DFT results

r²SCAN+rVV10 run on Ca2TeI2 (R-3m) finished: calculated monolayer bandgap Eg = 2.97 eV, calculated minimum vertical band gap of the free-standing layer = 3.69 eV, calculated Eg (monolayer, with SOC) = 2.70 eV
r²SCAN+rVV10 run on Ca2BN (C2/m) finished: calculated monolayer bandgap Eg = 0.00 eV
hybrid DFT (HSE06) run on Y3SeBr4Cl3 (P3m1) finished: calculated monolayer bandgap Eg = 4.50 eV
hybrid DFT (HSE06) run on AuI (P42/ncm) finished: calculated monolayer bandgap Eg = 2.64 eV
r²SCAN+rVV10 run on TaS2 (R3m) finished: calculated monolayer bandgap Eg = 0.22 eV, calculated minimum vertical band gap of the free-standing layer = 0.29 eV, calculated Eg (monolayer, with SOC) = 0.08 eV
hybrid DFT (HSE06) run on LaHBr2 (P63/mmc) finished: calculated monolayer bandgap Eg = 5.16 eV
hybrid DFT (HSE06) run on MgGa2H2F6 (P-3m1) finished: calculated monolayer bandgap Eg = 8.25 eV
hybrid DFT (HSE06) run on Fe2Cl3F (C2/m) finished: calculated monolayer bandgap Eg = 3.67 eV